Calculated properties

β-WB in Cmcm, axes c < a < b by RPBE + Boltzmann transport with electron-phonon scattering (remark: the same calculation in r2SCAN missed its lab check) => phonon-limited electrical resistivity along a at 295 K 18.2 uOhm cm, ρ_ph along the b axis at 295 K 13.9 uOhm cm, ρ_c(295 K), phonon-limited 12.9 uOhm cm, resistivity due to phonon scattering at T = 295 K (1/σ_avg, with σ averaged over directions) 14.7 uOhm cm, electron mean free path λ at 295 K, from the ρλ product and the phonon-limited resistivity 4.91 nm